Calculated properties

## LuY2Cu (space group P4/mmm)
PBEsol results
C$_{13}$: 41.79 GPa
C$_{33}$: 65.91 GPa
C$_{44}$: 39.01 GPa
direction-averaged Drude plasma frequency: 3.707 eV
basal-plane Drude plasma energy ħω_p: 4.186 eV
bare c-axis plasma frequency ω$_p$,c: 2.483 eV

## cesium beryllium antimonide (CsBeSb) (space group #187)
AM05 results
C$_{13}$: 5.52 GPa
C$_{33}$: 53.16 GPa
C$_{44}$: 12.99 GPa
Poisson's ratio (Voigt–Reuss–Hill average): 0.211
longitudinal wave velocity of the polycrystalline aggregate: 3.528 km s⁻¹
shear sound speed (polycrystalline): 2.134 km s⁻¹

## Na$_2$HgSiSe$_4$ (space group #121)
HISS results
C$_{13}$: 13.26 GPa
C$_{33}$: 92.20 GPa
C$_{44}$: 9.70 GPa
Poisson's ratio (Voigt–Reuss–Hill average): 0.315
longitudinal wave velocity of the polycrystalline aggregate: 3.020 km s⁻¹
shear sound speed (polycrystalline): 1.569 km s⁻¹

## MgB (space group R-3m)
PBEsol results
C$_{13}$: 16.29 GPa
C$_{33}$: 174.1 GPa
C$_{44}$: 23.38 GPa
Poisson's ratio (Voigt–Reuss–Hill average): 0.230

## Y$_2$TeH$_4$ (space group #166)
vdW-DF-cx results
C$_{13}$: 29.75 GPa
C$_{33}$: 172.3 GPa
C$_{44}$: 47.37 GPa
Poisson's ratio (Voigt–Reuss–Hill average): 0.205
longitudinal wave velocity of the polycrystalline aggregate: 5.369 km s⁻¹
shear sound speed (polycrystalline): 3.271 km s⁻¹

## LaLuCu2O2Te2 (space group P4mm)
PBEsol+U results
C$_{13}$: 53.90 GPa
C$_{33}$: 99.97 GPa
C$_{44}$: 17.06 GPa
Poisson's ratio (Voigt–Reuss–Hill average): 0.335
longitudinal wave velocity of the polycrystalline aggregate: 3.829 km s⁻¹
shear sound speed (polycrystalline): 1.908 km s⁻¹

## PdIn2 (space group P4/mmm)
PBEsol results
C$_{13}$: 76.30 GPa
C$_{33}$: 159.1 GPa
C$_{44}$: 18.05 GPa
direction-averaged Drude plasma frequency: 6.949 eV
basal-plane Drude plasma energy ħω_p: 6.699 eV
bare c-axis plasma frequency ω$_p$,c: 7.425 eV

## Mg$_2$ScSn intermetallic (space group #123)
HISS results
C$_{13}$: 27.12 GPa
C$_{33}$: 113.3 GPa
C$_{44}$: 54.15 GPa
Poisson's ratio (Voigt–Reuss–Hill average): 0.188
longitudinal wave velocity of the polycrystalline aggregate: 5.578 km s⁻¹
shear sound speed (polycrystalline): 3.457 km s⁻¹

## RbMgTlF4 (space group I4mm)
PBEsol results
C$_{13}$: 24.10 GPa
C$_{33}$: 56.26 GPa
C$_{44}$: 8.07 GPa
Poisson's ratio (Voigt–Reuss–Hill average): 0.325
longitudinal wave velocity of the polycrystalline aggregate: 3.350 km s⁻¹
shear sound speed (polycrystalline): 1.705 km s⁻¹

## NbAl$_3$ intermetallic (space group #123)
r2SCAN results
C$_{13}$: 48.02 GPa
C$_{33}$: 217.3 GPa
C$_{44}$: 40.33 GPa
Poisson's ratio (Voigt–Reuss–Hill average): 0.337
longitudinal wave velocity of the polycrystalline aggregate: 6.241 km s⁻¹
shear sound speed (polycrystalline): 3.097 km s⁻¹

## ZrPd$_2$Cu intermetallic (space group #139)
PBEsol results
C$_{13}$: 142.8 GPa
C$_{33}$: 266.5 GPa
C$_{44}$: 82.43 GPa
direction-averaged Drude plasma frequency: 4.582 eV
basal-plane Drude plasma energy ħω_p: 4.604 eV
bare c-axis plasma frequency ω$_p$,c: 4.537 eV

## SrCdOTe (space group #186)
HISS results
C$_{13}$: 30.49 GPa
C$_{33}$: 66.50 GPa
C$_{44}$: 21.54 GPa
Poisson's ratio (Voigt–Reuss–Hill average): 0.299
longitudinal wave velocity of the polycrystalline aggregate: 3.742 km s⁻¹
shear sound speed (polycrystalline): 2.004 km s⁻¹

## La$_2$AsSe (space group #166)
PBEsol results
C$_{13}$: 57.38 GPa
C$_{33}$: 104.0 GPa
C$_{44}$: 61.55 GPa
direction-averaged Drude plasma frequency: 4.266 eV
basal-plane Drude plasma energy ħω_p: 4.240 eV
bare c-axis plasma frequency ω$_p$,c: 4.317 eV

## La$_2$SSeH$_2$ (space group #164)
PBEsol results
C$_{13}$: 48.83 GPa
C$_{33}$: 128.6 GPa
C$_{44}$: 57.56 GPa
Poisson's ratio (Voigt–Reuss–Hill average): 0.226
longitudinal wave velocity of the polycrystalline aggregate: 5.114 km s⁻¹
shear sound speed (polycrystalline): 3.042 km s⁻¹

## Lu$_2$OSeF$_2$ (space group #166)
PBEsol results
C$_{13}$: 67.71 GPa
C$_{33}$: 206.9 GPa
C$_{44}$: 63.60 GPa
Poisson's ratio (Voigt–Reuss–Hill average): 0.294
longitudinal wave velocity of the polycrystalline aggregate: 4.676 km s⁻¹
shear sound speed (polycrystalline): 2.526 km s⁻¹

## magnesium lanthanum zinc phosphide (Mg$_2$LaZnP$_3$) (space group #194)
HSE06 results
C$_{13}$: 33.15 GPa
C$_{33}$: 121.8 GPa
C$_{44}$: 29.41 GPa
Poisson's ratio (Voigt–Reuss–Hill average): 0.255
longitudinal wave velocity of the polycrystalline aggregate: 5.800 km s⁻¹
shear sound speed (polycrystalline): 3.326 km s⁻¹

## Pb3CdS2Se2 (space group R3m)
PBEsol results
C$_{13}$: 48.36 GPa
C$_{33}$: 85.97 GPa
C$_{44}$: 33.10 GPa
Poisson's ratio (Voigt–Reuss–Hill average): 0.323
longitudinal wave velocity of the polycrystalline aggregate: 3.474 km s⁻¹
shear sound speed (polycrystalline): 1.778 km s⁻¹

## ZrVBi intermetallic (space group #139)
PBEsol results
C$_{13}$: 69.62 GPa
C$_{33}$: 190.6 GPa
C$_{44}$: 12.83 GPa
max. atomic spin moment m$_s$: 0.495 μ_B
Poisson's ratio (Voigt–Reuss–Hill average): 0.342
longitudinal wave velocity of the polycrystalline aggregate: 3.667 km s⁻¹

## Mo$_2$SiP (space group #99)
PBEsol results
C$_{13}$: 153.4 GPa
C$_{33}$: 377.6 GPa
C$_{44}$: 169.6 GPa
direction-averaged Drude plasma frequency: 4.727 eV
basal-plane Drude plasma energy ħω_p: 4.589 eV
bare c-axis plasma frequency ω$_p$,c: 4.992 eV

## Zn$_2$SiO$_4$ (space group #164)
PBEsol results
C$_{13}$: 96.00 GPa
C$_{33}$: 331.7 GPa
C$_{44}$: 50.69 GPa
Poisson's ratio (Voigt–Reuss–Hill average): 0.390
longitudinal wave velocity of the polycrystalline aggregate: 6.048 km s⁻¹
shear sound speed (polycrystalline): 2.571 km s⁻¹

## Rb$_2$KAu$_3$Bi$_2$ intermetallic (space group #166)
r2SCAN results
C$_{13}$: 12.35 GPa
C$_{33}$: 41.65 GPa
C$_{44}$: 7.77 GPa
Poisson's ratio (Voigt–Reuss–Hill average): 0.335
longitudinal wave velocity of the polycrystalline aggregate: 1.915 km s⁻¹
shear sound speed (polycrystalline): 0.955 km s⁻¹

## magnesium cadmium zinc telluride (Mg$_2$CdZn$_3$Te$_6$) (space group #156)
PBEsol results
C$_{13}$: 27.23 GPa
C$_{33}$: 81.44 GPa
C$_{44}$: 12.18 GPa
Poisson's ratio (Voigt–Reuss–Hill average): 0.335
longitudinal wave velocity of the polycrystalline aggregate: 3.547 km s⁻¹
shear sound speed (polycrystalline): 1.767 km s⁻¹

## zirconium vanadium niobium nitride (ZrV$_2$NbN$_4$) (space group #123)
PBEsol results
remark: not the ground state
C$_{13}$: 108.7 GPa
C$_{33}$: 607.2 GPa
C$_{44}$: 107.0 GPa
max. atomic spin moment m$_s$: 0.385 μ_B
Poisson's ratio (Voigt–Reuss–Hill average): 0.267
longitudinal wave velocity of the polycrystalline aggregate: 8.268 km s⁻¹

## ordered Mg$_{0.5}$Cd$_{0.5}$O (space group #122)
LDA results
C$_{13}$: 113.3 GPa
C$_{33}$: 135.2 GPa
C$_{44}$: 50.96 GPa
Poisson's ratio (Voigt–Reuss–Hill average): 0.386
longitudinal wave velocity of the polycrystalline aggregate: 5.574 km s⁻¹
shear sound speed (polycrystalline): 2.400 km s⁻¹

## FrLuTe2 (space group P63/mmc)
PBEsol results
C$_{13}$: 19.81 GPa
C$_{33}$: 61.70 GPa
C$_{44}$: 20.28 GPa
Poisson's ratio (Voigt–Reuss–Hill average): 0.256
longitudinal wave velocity of the polycrystalline aggregate: 2.733 km s⁻¹
shear sound speed (polycrystalline): 1.566 km s⁻¹

## tin platinum sulfide (Sn$_2$PtS$_6$) (space group #164)
rev-vdW-DF2 results
C$_{13}$: 21.61 GPa
C$_{33}$: 30.78 GPa
C$_{44}$: 14.79 GPa
Poisson's ratio (Voigt–Reuss–Hill average): 0.240

## Bi$_2$S$_2$Te (space group #12)
rVV10 results
remark: doubtful: it relaxed to a cell whose proportions differ from the given one's by over 8%
C$_{13}$: 24.27 GPa
C$_{33}$: 42.41 GPa
C$_{44}$: 24.30 GPa
Poisson's ratio (Voigt–Reuss–Hill average): 0.267

## ordered TiIn$_{0.5}$Al$_{0.5}$ (space group #123)
PBEsol results
C$_{13}$: 75.57 GPa
C$_{33}$: 183.0 GPa
C$_{44}$: 93.41 GPa
direction-averaged Drude plasma frequency: 4.049 eV
basal-plane Drude plasma energy ħω_p: 4.697 eV
bare c-axis plasma frequency ω$_p$,c: 2.249 eV

## Sc$_2$H$_2$ClBr$_3$ (space group #156)
rVV10 results
C$_{13}$: 9.52 GPa
C$_{33}$: 39.40 GPa
C$_{44}$: 6.93 GPa
Poisson's ratio (Voigt–Reuss–Hill average): 0.274

## hafnium platinum oxide (HfPtO$_4$) (space group #109)
HSEsol results
C$_{13}$: 218.8 GPa
C$_{33}$: 449.4 GPa
C$_{44}$: 102.0 GPa
Poisson's ratio (Voigt–Reuss–Hill average): 0.338
longitudinal wave velocity of the polycrystalline aggregate: 6.062 km s⁻¹
shear sound speed (polycrystalline): 2.998 km s⁻¹

## Ti2ZnGe (space group P4/mmm)
HSE06 results
C$_{13}$: 95.47 GPa
C$_{33}$: 204.3 GPa
C$_{44}$: 117.0 GPa
Poisson's ratio (Voigt–Reuss–Hill average): 0.247
longitudinal wave velocity of the polycrystalline aggregate: 6.112 km s⁻¹
shear sound speed (polycrystalline): 3.542 km s⁻¹

## V$_2$Sn intermetallic (space group #139)
PBEsol results
C$_{13}$: 109.0 GPa
C$_{33}$: 259.3 GPa
C$_{44}$: 97.99 GPa
Poisson's ratio (Voigt–Reuss–Hill average): 0.284
longitudinal wave velocity of the polycrystalline aggregate: 5.840 km s⁻¹
shear sound speed (polycrystalline): 3.206 km s⁻¹